Simulation summary

Formula & Space group & Case & Functional & Remark & Result \\
\hline
hydroxylated α-Al$_{2}$O$_{3}$ substrate, (0001) face, bridging OH site density 15.3 nm⁻² & - & reaction O-H* + O-HfCl3* → (O)2HfCl2* + HCl (later ligand exchange; following O-H* + HfCl4 → O-HfCl3* + HCl; the grafted Hf is bonded to one O and two OH of the surface), cell cross-section 1.37 nm² parallel to the surface & ωB97M-V//r²SCAN+rVV10 & r2SCAN+rVV10 missed its lab check on barriers; a lower path may exist; the path ends above the lowest product, and the step's own rise may be far lower & E$_{a}$,overall incl. desorption (largest energy increase from any state to a later one) 2.20 eV \\
first transition state in the aqueous cleavage of the Si-C bond of Si(OH)3-CF3 (a cluster model of a low-k film, as made or after a plasma) by OH⁻ & - & 3 further explicit waters, etchant at 1 mol/L, associative path; at this point: Si-O forms and H transfer & ωB97M-V/SMD//B3LYP-D4 & - & Si-C Wiberg bond order (bond to the leaving group) 0.64; partial charge on the central Si from IAO population analysis 1.75 e; IAO partial charge of the leaving carbon atom 0.56 e; Si-O WBO (bond being formed) 0.20 \\
loss of one H atom from adsorbed CH$_{3}$CH$_{2}$OH to the Ru(0001) surface, leaving CH$_{3}$CH$_{2}$O* and H*, at a CH$_{2}$CHCH$_{2}$ precoverage of 2.9 per nm² & - & 1.02 nm² of surface per periodic cell & optB88-vdW//rev-vdW-DF2 & the same calculation in rev-vdW-DF2 missed its lab check on clean surfaces' barriers; it binds differently on the clean surface & E$_{TS}$(covered) − E$_{TS}$(clean), both relative to the gas phase -0.15 eV \\
adlayer of HfCp on Hf/N-terminated HfN(100) & - & 1.54 nm² of surface per periodic cell & rev-vdW-DF2 & not checked against measurements; lies above a mixture of thinner and denser layers in rev-vdW-DF2 & mean energy of formation per adsorbate from Hf(s), CH$_{4}$(g) and H$_{2}$(g) at 1.3 per nm² 4.62 eV; mean energy of formation per adsorbate from Hf(s), CH$_{4}$(g) and H$_{2}$(g) at 1.9 per nm² 4.32 eV; mean energy of formation per adsorbate from Hf(s), CH$_{4}$(g) and H$_{2}$(g) at 3.2 per nm² 4.20 eV \\
ZB GaAs & - & (Se$_{As}$ + Si$_{As}$) complex, defect charge of 0 & r2SCAN meta-GGA & - & mean Bader charge per atom for 4 As atoms lying 5.3 Å from the defect center -0.67 e; mean Bader charge per atom for 2 As atoms lying 6.0 Å from the defect center -0.67 e \\
Gd,F-codoped monoclinic Hf$_{0.5}$Zr$_{0.5}$O$_{2}$ (P21/c) with Gd on 12.5% of cation sites and F on 6.25% of anion sites & - & zero pressure, one Hf$_{14}$Zr$_{14}$Gd$_{4}$O$_{60}$F$_{4}$ SQS & DFT (PBEsol) & not checked against measurements & min(a$_{pc}$, b$_{pc}$, c$_{pc}$) 5.183 angstrom; second-longest pseudocubic lattice parameter 5.224 angstrom; largest of the three pseudocubic cell lengths 5.336 angstrom \\
amorphous Ga-Zn mixed oxide with a molar Ga-to-Zn ratio of 2:1 & - & Zn atom (bonded to 4 O; 3.28 Å from the defect) at interstitial H (charge +1; as a hydroxyl; nearest metals Ga at 2.3 Å, Zn at 2.6 Å, Zn at 2.6 Å, Ga at 3.1 Å and Zn at 3.1 Å) & r2SCAN meta-GGA & not checked against measurements; a learned potential made the glass; without the cell's charged background, about 0.2 eV higher per unit of positive charge; with the core hole its sign may differ & initial-state ΔBE(Zn 1s) vs. the Zn mean in the defect-free film 0.17 eV; ΔE$_{B}$(Zn 1s, initial state) with respect to the same site in the defect-free cell -0.17 eV \\
amorphous Ga-Zn mixed oxide with a molar Ga-to-Zn ratio of 1:5 & - & Ga atom (bonded to 4 O; to 5 O without the defect; 2.38 Å from the defect) at an O vacancy (charge +2; the missing O was bonded to 1 Ga and 2 Zn; nearest metals Ga at 2.4 Å, Zn at 2.7 Å, Zn at 2.7 Å, Zn at 2.7 Å and Zn at 2.8 Å) & HSE06 on r²SCAN geometries & such values missed their lab check; a learned potential made the glass & gallium-71 quadrupolar coupling C_Q 20.4 MHz \\
monoclinic ZrO$_{2}$ & - & O$_{i}$ center, overall spin moment 0 μB when the defect charge is 0, 1 μB when it is -1 & DD-r²SCAN & a lower electronic state was found; one charge is never the lowest (negative U); one vibration describes it poorly; from an extrapolated curve; such barriers missed their lab check, and real ones can be far lower & classical electron capture barrier at charge 0 from the configuration coordinate diagram 0.11 eV; Marcus barrier for electron capture in charge state 0 0.03 eV \\
H-terminated Si(110) (apart from the reaction site) & - & band of the Ge-H stretch of GeH bonded to three Si (one mode per cell) at the reacting site before the step Cl* + H* → HCl(g) (at two top atoms that face each other across a trough (Ge-Cl and Ge-H)), cell covering 1.3 square nanometres & rev-vdW-DF2 & - & ω$_{harm}$ 2015 1/cm \\
amorphous SiOₓ (x = 1.75) containing one interstitial Ni atom & - & defect charge +1, energetically preferred site of each cell, arithmetic mean over cells & r2SCAN meta-GGA & this method missed its lab check; the glass is a bond-switching model & distance from Ni to its nearest neighbor 1.97 angstrom \\
zinc-blende GaP & F-43m, no. 216 & (Cd$_{Ga}$ + Zn$_{Ga}$) complex, charge -1, spin 1/2, about Cs symmetry, nucleus: P with 3 Ga at 2.34 to 2.36 Å and 1 Zn at 2.39 Å, 3.69 Å from the atom with the most spin & DD-PBE0 on HSE06 geometries & the isotropic part lacks core polarization & isotropic ³¹P hyperfine coupling constant 74.2 MHz; dipolar ³¹P hyperfine coupling T (A∥ = A$_{iso}$ + 2T) 43.0 MHz \\
4H-SiC & - & Ag$_{i}$ center, 4H host, defect charge +1 & r2SCAN meta-GGA & such values missed their lab check; the frozen core may make Si's shifts 10 to 20% too large & ΔE$_{B}$(Si 2p) relative to the perfect crystal (initial state, mean of 3 atoms 2.3 Å from the defect centre) 0.91 eV; ΔE$_{B}$(Si 2p) relative to the perfect crystal (initial state, mean of 2 atoms 2.4 Å from the defect centre) 0.73 eV; Si 2p initial-state CLS (binding-energy scale, perfect-crystal reference) of one atom at a distance of 2.5 Å from the defect centre 0.71 eV \\
Si–C bond cleavage in the SiC or SiCO cluster model SiF$_{3}$-CH$_{2}$CH$_{2}$SiH$_{3}$ by OH⁻ in aqueous solution & - & 3 extra explicit H2O, [etchant] = 1 M, associative pathway & PBE0-D3(BJ)/SMD//B3LYP-D4 & this method missed its lab check & free energy of the pre-reaction complex with respect to the isolated reactants at 25 °C 34.3 kJ mol⁻¹; ΔG(INT) vs. separated reactants (adduct, 25 °C) -42.0 kJ mol⁻¹; G(TS2) − G(separated reactants), Si–O forming, Si–C breaking, H transfer, 25 °C 96.0 kJ mol⁻¹; Gibbs energy ΔG of the post-reactive complex relative to the reactants at infinite separation (25 °C) -139.0 kJ mol⁻¹ \\
amorphous In-Zn mixed oxide with a molar In-to-Zn ratio of 5:1 & - & Zn atom (with a share of the trapped electrons; neighbours O at 1.94, 1.97 and 2.01 Å; nearest metal In at 2.88 Å; 4.53 Å from the defect) at interstitial H (charge -1; as a hydroxyl; nearest metals Zn at 2.5 Å, In at 2.7 Å, In at 2.9 Å, In at 2.9 Å and In at 3.1 Å) & r2SCAN meta-GGA & a learned potential made the glass; it may ionize in a larger cell; metals trap two of the electrons, and in HSE06 such forms are almost never as stable as charge +1; includes a lasting rearrangement of the glass & sphere-projected s population difference for the same atom (defective minus defect-free) 0.05 \\
near-interface Si dangling bond backed by three Si, HfO$_{2}$ on Si(001) & - & 0.7 Å into the Si from interface 2, the lower (001) face of Si against HfO2, total charge 0, reaction: Si-H + H2O → Si-OH + H2 & r2SCAN meta-GGA & one path at one site in one model; an end point may not be fully relaxed; the path dips below its end; not checked against measurements & energy of reaction (final minus initial state) -0.78 eV \\
1L-TaOBr$_{2}$ in the NbOI$_{2}$-type phase & - & optimized from a polar starting geometry & HSE06 on r²SCAN+rVV10 geometries & not checked against measurements; it has no polar well & calculated band gap 1.86 eV \\
ZrHfO$_{4}$ & Pc, no. 7 & (N$_{O}$ + Si$_{Hf}$) complex, polar orthorhombic phase, Hf and Zr in alternate (001) planes, charge 0, spin 1/2, on the O site with 2 Hf and 1 Zr at a mean 2.11 Å, about C1 symmetry, nucleus: O with 2 Zr at 2.11 to 2.34 Å and 2 Hf at 2.15 to 2.22 Å, 2.9 Å from the atom with the most spin & HSE06 hybrid DFT & this charge is never the stable one & a$_{iso}$(¹⁷O) -6.52 MHz; uniaxial hyperfine constant b of the oxygen-17 nucleus (A∥ = a + 2b) -2.88 MHz; nuclear quadrupole coupling constant of ¹⁷O -1.53 MHz; quadrupole asymmetry parameter 0.30; site spin magnetisation (Voronoi-cell integration) 0.016 electrons; PAW-sphere s spin population of the atom 0.001 electrons \\
antipolar Pbca phase of ZrO$_{2}$ with La and V substituted on 3.12% and 3.12% of the cation sites, respectively & - & zero pressure, one Zr$_{30}$LaVO$_{64}$ SQS & r2SCAN meta-GGA & not checked against measurements & ΔE vs. Pca2_1 0.8 meV per formula unit \\
amorphous In-Ga-Zn oxide (In:Ga:Zn = 1:3:2) & - & In atom (bonded to 6 O; 3.84 Å from the defect) at interstitial H (charge -1; as a hydroxyl; nearest metals Zn at 2.4 Å, Zn at 2.4 Å, Zn at 2.4 Å, Ga at 2.6 Å and In at 2.7 Å) & HSE06 on r²SCAN geometries & such values missed their lab check, which had only other elements; a learned potential made the glass; metals trap two of the electrons, and in HSE06 such forms are almost never as stable as charge +1; includes a lasting rearrangement of the glass; the sign means little, as η is near 1 & C_Q (e²qQ/h) of ¹¹⁵In 200 MHz \\
neutral aqueous hydrolysis of Ge(SiH$_{3}$)(OH)$_{2}$–SiH$_{3}$ (a cluster mimicking SiGe) at the Ge–Si bond & - & extra explicit H2O: 4, medium: pure water, mechanism: associative & PBE0-D3(BJ)/SMD//B3LYP-D4 & this method missed its lab check & free energy of the pre-reaction complex with respect to the isolated reactants at 25 °C 12.2 kJ mol⁻¹; relative free energy ΔG of the adduct IM1 at 25 °C (separated reactants taken as zero) 82.5 kJ mol⁻¹; G$_{rel}$(TS2) at 25 °C (Ge–Si bond rupture, isolated reactants = 0) 144.8 kJ mol⁻¹; ΔG(IM2) relative to isolated reactants (bond cleaved, new group on central atom, T = 25 °C) 140.8 kJ mol⁻¹; G(TS3, H transfer) − G(isolated reactants) at 25 °C 142.0 kJ mol⁻¹; Gibbs energy ΔG of the post-reactive complex relative to the reactants at infinite separation (25 °C) 0.1 kJ mol⁻¹ \\
lone Cs atom on a substrate-free pristine GaSe single layer & - & - & r²SCAN+rVV10 & not checked against measurements; may not be converged & through-plane migration barrier across the sheet from the landing site 4.71 eV \\
uncovered (111) face of iridium & - & C atom (in C2H5; bonded to 3 H and C; one of 2 alike) of reacted GaEt3 (split into C2H5Ga (on Ir) and 2 × C2H5 (on Ir)), areal coverage of 0.98 per square nanometer & r²SCAN ΔSCF on r²SCAN+rVV10 geometries & not checked against measurements; other products may be lower & C 1s core-level shift vs. C bonded to 3 H and C in gaseous TEGa (adsorbate-free surface work function added) -1.10 eV; initial-state part of the C 1s shift (relative to C bonded to 3 H and C in gaseous GaEt3, after adding the adsorbate-free surface's work function) 1.11 eV; final-state (screening) part of the C 1s shift (relative to C bonded to 3 H and C in gaseous GaEt3, after adding the adsorbate-free surface's work function) -2.21 eV \\
α-quartz SiO2 & P3221 & S on O's site next to Zr on Si's site, in its lowest form at each charge & DD-r²SCAN & not checked against measurements & (2+/1+) CTL above the VBM 3.03 eV \\